DFT results

(0 0 1) Hf4PdAg surface [P4/mmm, no. 123] / DFT-r2SCAN / E_vac − E_F: 4.21 eV
(3 2 1) V5Ge2B surface [I4/mcm, no. 140] / DFT-r2SCAN / E_vac − E_F: 4.10 eV
(1 0 0) LiTiGa6 surface [P4/mmm, no. 123] / DFT-r2SCAN / E_vac − E_F: 4.09 eV
(3 1 1) CaF2-type NiSi2 surface, spin-restricted / DFT-PBEsol / E_vac − E_F: 4.95 eV; vs measured: NiSi2 (Fm-3m): work function 5.03 eV
(1 2 1) HgIn4Te3 surface [P2/c, no. 13] / DFT-r2SCAN / E_vac − E_F: 4.31 eV
(0 1 2) Sc5Pd4Si6 surface [Immm, no. 71] / r2SCAN+rVV10 / E_vac − E_F: 3.96 eV
(6 0 1) Fe8Co2Ga surface [C2/m, no. 12] / DFT-r2SCAN / E_vac − E_F: 4.81 eV
(0 2 3) Ti4AlN2 surface [Cmcm, no. 63] / DFT-r2SCAN / E_vac − E_F: 3.61 eV